First-principles data

According to B2GP-PLYP-D3(BJ)//ωB97X-D3(BJ), the gas-phase dissociative ionization e⁻ + TaCl5(PMe3) → TaCl5⁺ + PMe3 + 2 e⁻ (remark: not checked against measurements) has a minimum energy thermochemically required for the reaction at 0 K of 11.84 eV.
According to ωB97M-V//ωB97X-D3(BJ), the gas-phase EI fragmentation pathway GeCl3(NCO) + e⁻ → [GeCl3]⁺ + NCO + 2e⁻ (remark: not checked against measurements) has a minimum energy thermochemically required for the reaction at 0 K of 12.34 eV.
According to ωB97M-V//ωB97X-D3(BJ), the gas-phase dissociative ionization e⁻ + Cu(acac)(OH2) → Cu(acac) + H2O⁺ + 2 e⁻ (acac: acetylacetonato) (remark: not checked against measurements) has a minimum energy thermochemically required for the reaction at 0 K of 13.15 eV.
According to r²SCAN-D4//ωB97X-D3(BJ), the gas-phase dissociative ionization e⁻ + YCl3(NHMe2) → YCl3⁺ + HNMe2 + 2 e⁻ (remark: not checked against measurements) has a minimum energy thermochemically required for the reaction at 0 K of 11.99 eV.
According to B2GP-PLYP-D3(BJ)//ωB97X-D3(BJ), the gas-phase dissociative electron attachment e⁻ + SiH(NCO) → SiH + NCO⁻ (remark: not checked against measurements) has a minimum energy thermochemically required for the reaction at 0 K of 1.19 eV.
At the B2GP-PLYP-D3(BJ)//ωB97X-D3(BJ) level, the gas-phase dissociative ionization e⁻ + ScCl3(PH3) → ScCl2(PH3) + Cl⁺ + 2 e⁻ (remark: not checked against measurements) shows a minimum energy thermochemically required for the reaction at 0 K of 18.29 eV.
At the PBE0-D3(BJ)//ωB97X-D3(BJ) level, the gas-phase dissociative electron attachment e⁻ + SnH2Cl → SnH2⁻ + Cl (remark: not checked against measurements) shows a minimum energy thermochemically required for the reaction at 0 K of 1.69 eV.
According to CCSD(T)//ωB97X-D3(BJ), the gas-phase ion-pair formation e⁻ + acac → CH3C(O)CHCO⁻ + CH3⁺ + e⁻ (parent molecule: the neutral radical of the acetylacetonato ligand) (remark: not checked against measurements) has a minimum energy thermochemically required for the reaction at 0 K of 10.32 eV.
According to r²SCAN-D4//ωB97X-D3(BJ), the gas-phase dissociative ionization e⁻ + Ni(CO)3(PMe3) → Ni(CO)3 + PMe3⁺ + 2 e⁻ (remark: not checked against measurements) has a minimum energy thermochemically required for the reaction at 0 K of 9.17 eV.
At the PBE0-D3(BJ)//ωB97X-D3(BJ) level, the gas-phase dissociative electron attachment e⁻ + ReOCl → ReCl + O⁻ (remark: not checked against measurements; a ground state's spin is unsure) shows a minimum energy thermochemically required for the reaction at 0 K of 5.20 eV.
At the PBE0-D3(BJ)//ωB97X-D3(BJ) level, the dissociative (e,2e) ionization of gas-phase Hf(NH2) to Hf⁺ and neutral NH2 (remark: not checked against measurements; an atom's spin-orbit lowering may be too small) shows a minimum energy thermochemically required for the reaction at 0 K of 10.94 eV.
At the B2GP-PLYP-D3(BJ)//ωB97X-D3(BJ) level, the gas-phase dissociative electron attachment e⁻ + n-C3F7OCH3 → C2F5⁻ + CH3OCF2 (parent molecule: heptafluoropropyl methyl ether) (remark: not checked against measurements) shows a minimum energy thermochemically required for the reaction at 0 K of 1.99 eV.